Calculated properties

formula  symmetry  case  functional  result
Mo₂CrLiO₈  P2, No. 3  ion: Li, by: vacancy  the learned potential PET-OMat (on structures that it relaxed and DFT didn't)  vacancy-mediated Li migration barrier (MLIP) 0.91 eV; 3D percolation barrier for lithium vacancy hopping, computed with a machine-learning force field (MLFF) 2.44 eV
Li₃AsSe₃  R3c, No. 161  ion: Li, by: vacancy, directions: 1  a learned potential (on structures that it relaxed and DFT didn't)  vacancy-mediated Li migration barrier (MLIP) 0.08 eV
lithium disilicate (Li₂Si₂O₅)  Ccc2, No. 37  ion: Li, by: vacancy  the learned potential PET-MAD (on structures that it relaxed and DFT didn't)  vacancy-mediated Li migration barrier (MLIP) 0.40 eV
elpasolite AlLiK₂F₆  -  ion: Li, by: vacancy  the learned potential PET-MAD (on structures that it relaxed and DFT didn't)  vacancy-mediated Li migration barrier (MLIP) 1.98 eV; 3D percolation barrier for lithium vacancy hopping, computed with a machine-learning force field (MLFF) 1.98 eV
lithium thioantimonate (Li₃SbS₄)  R3c, No. 161  ion: Li, by: vacancy, directions: 1  a learned potential (on structures that it relaxed and DFT didn't)  vacancy-mediated Li migration barrier (MLIP) 0.26 eV
MoLi₅As₃  C2/m, No. 12  ion: Li, by: vacancy  the learned potential PET-MAD (on structures that it relaxed and DFT didn't)  vacancy-mediated Li migration barrier (MLIP) 0.43 eV; 3D percolation barrier for lithium vacancy hopping, computed with a machine-learning force field (MLFF) 0.53 eV
Li₈GeO₆  P6₃cm, No. 185  ion: Li, by: vacancy  the learned potential PET-MAD (on structures that it relaxed and DFT didn't)  vacancy-mediated Li migration barrier (MLIP) 0.43 eV; 3D percolation barrier for lithium vacancy hopping, computed with a machine-learning force field (MLFF) 0.51 eV
spinel CrLiGeO₄  Imma, No. 74  ion: Li, by: vacancy  the learned potential PET-OMat (on structures that it relaxed and DFT didn't)  vacancy-mediated Li migration barrier (MLIP) 0.30 eV; 3D percolation barrier for lithium vacancy hopping, computed with a machine-learning force field (MLFF) 0.66 eV